Simulation summary

PBE0@PBE gives the (0001) surface of Ba3GaN3 (P63/m) (5.7 Å film) a calculated smallest valence-to-conduction band gap at the same k-point of 2.444 eV.

DFT-PBEsol predicts that Ga2AsCl (Pmn21) (remark: doubtful: the cell's symmetry or starting geometry may have kept it from a lower structure) has a unit-cell parameter a of 3.964 Å, a cell parameter along the b axis of 8.435 Å, a unit-cell parameter c of 5.019 Å, a crystallographic density Dx of 4.943 g cm⁻³, a mean nearest-neighbour (NN) spacing of 2.421 Å and a shortest nearest-neighbor distance of 2.378 Å.

DFT-PBEsol gives ordered GaSb0.25P0.75 (P-43m) (remark: doubtful: it includes the strain energy of another functional's geometry) a ΔH_mix relative to GaSb (F-43m) and GaP (F-43m) of 52.16 meV per atom.

DFT-PBEsol gives KO4Br (I41/a) a unit-cell parameter a of 5.524 Å, a unit-cell parameter c of 13.06 Å, a crystallographic density Dx of 3.050 g cm⁻³ and a mean nearest-neighbour (NN) spacing of 1.850 Å.

SevenNet-l3i5 (machine-learned potential) gives AlBN2 (010) (Cm) (4.1 Å film) a surface formation energy of 1.90 J m⁻².

DFT (LDA) gives Ge13Si (R3m) (remark: doubtful: it includes the strain energy of another functional's geometry) a ΔHf of 0.01 eV per atom.

DFT-r2SCAN predicts that neutral S on the Se site (S_Se) in a sheet of HfSSe (36-atom cell) has a distance between the outermost atomic planes of 3.214 Å, a mean outward displacement of first-shell atoms from the defect site of -0.010 Å and a max. displacement of host atoms of 0.027 Å.

DFT-r2SCAN gives a neutral Mg vacancy (site 1 of 2) in Mg2CdHgTe4 (Pm) (32-atom cell, from the pure elements) a ΔEf of 4.02 eV.

DFT-r2SCAN gives SnPtTe4 (100) (C2/m) (16.4 Å film) a WF of 4.62 eV.

MACE-MPA-0 (machine-learned potential) predicts that the neutral Ge vacancy (V_Ge) in GeSi4C (P3m1) (24-atom cell, from the pure elements) has a ΔEf of 0.61 eV.

DFT-PBEsol predicts that neutral interstitial B (B_i) in ZrTi2N3 (P-3m1) (24-atom cell, from the pure elements) has a ΔEf of 4.46 eV.

DFT-HSE06 gives InGaSe2 (P3m1) a calculated smallest valence-to-conduction band gap at the same k-point of 1.154 eV.

DFT-PBE predicts that GaAlNAs (11-20) (R3m) (7.0 Å film) has an EA of 3.89 eV.

DFT (LDA) gives KNa2AsO4 (100) (I-42m) (11.5 Å film) a calculated bandgap energy of 3.18 eV.

DFT-PBEsol predicts that a neutral Li vacancy (next to 8 Li) in Li3Au (Fm-3m) (32-atom cell, Au-rich) has a ΔEf of 0.04 eV.

DFT (LDA) predicts that InGaNAs (11-20) (P3m1) (3.5 Å film) has an EA of 4.11 eV.

DFT-PBE predicts that InAlO3 (Imma) has an electron band mass of 0.26 m_0.

BLYP predicts that the (101) surface of Zr2Fe (I4/mcm) (8.3 Å film) has a WF of 2.75 eV.

DFT-PBE predicts that TiVP4O14 (P1) has a max. atomic spin moment ms of 0.787 μ_B and a ΔH_mix relative to VP2O7 (P21) and TiP2O7 (P21) of 1.156 meV per atom.

DFT-PBEsol predicts that WP (P-6m2) has a unit-cell parameter a of 3.215 Å and a unit-cell parameter c of 3.193 Å.

PET-MAD-S 1.6 (machine-learned potential) predicts that the (11-20) surface of In2GaAl2Sb5 (R3m) (6.8 Å film) has a surface formation energy of 0.56 J m⁻².

DFT-PBEsol predicts that a P-for-S substitution (P_S) (next to 3 Cd and 1 Zn) in ordered Cd0.5Zn0.5S0.75Se0.25 (P3m1) (8.33% P) (remark: doubtful: the moment doesn't fit the electron count, so bands are partly filled on this k-mesh) has a net spin magnetization integrated over the cell of 0.556 μ_B and a max. atomic spin moment ms of 0.121 μ_B.

RPBE predicts that a (001) film of Au (about 10 Å thick, with Cu for the outermost Au) has a WF of 4.02 eV.

DFT-r2SCAN predicts that the neutral O vacancy (V_O) (3-fold site) in ZrO2 (Pca21) (24-atom cell, O-rich) has a ΔEf of 6.56 eV.

HSE06@PBE gives Cs2HfCl6 (111) (Fm-3m) (5.9 Å film) an EA of 1.90 eV.

PET-MAD-S 1.6 (machine-learned potential) gives the (001) surface of CaCl2-type CaBr2 (Pnnm) (6.5 Å film) a surface formation energy of 0.44 J m⁻².

DFT (LDA) gives H4MnO2BrCl (Cm) (remark: not the ground state) a max. atomic spin moment ms of 4.793 μ_B.

DFT-PBE predicts that LaB5C (110) (P4mm) (8.8 Å film) has a surface formation energy of 1.99 J m⁻².

DFT-r2SCAN gives TiNbGe4 (010) (Amm2) (3.7 Å film) a calculated bandgap energy of 0.00 eV.

DFT-PBE gives VWGe2Si2 (010) (Cmmm) (8.0 Å film) a WF of 4.48 eV.

DFT-PBEsol gives a Li-for-Au substitution (Li_Au) in LaAuSn (P63mc) (under +1.2% of biaxial strain in the (0001) plane, 25% Li) a unit-cell parameter a of 4.810 Å, a unit-cell parameter c of 7.646 Å, a mean dopant-site bond length (CN = 7) of 3.066 Å and a volume change per atom of 0.171 %.

DFT-PBEsol gives a neutral Ge vacancy in Ge2SiC (P-4m2) (32-atom cell, from the pure elements) a ΔEf of 1.51 eV.